formula	method	remark	thermochemical threshold at 0 K [eV]
the gas-phase dissociative electron attachment e⁻ + RuOBr4 → RuOBr3⁻ + Br	B2GP-PLYP-D3(BJ)//ωB97X-D3(BJ)	not checked against measurements	-2.08